DFT results

With r2SCAN+rVV10 with HSE06 band edges, we obtain for the 2D heterostructure Bi2Te3/GeH a ΔE_c (top layer relative to the bottom layer) of -1.84 eV.